DFT results

Q: What does DFT (LDA) give for CdHg₃O₄ (cadmium mercury oxide) [No. 6] (-1% equibiaxial strain in (010))?
A: The ΔE vs. the undeformed cell is 1.530 meV per atom and the mean in-plane stress σ_∥ (positive = tensile) is -1.718 GPa.

Q: What does vdW-DF3-opt1 give for MgCu2SiSe4 [Pmn21] (+4.5% shear strain between [010] and [100])?
A: The ΔE vs. the undeformed cell is 2.939 meV per atom and the shearing stress is 0.958 GPa.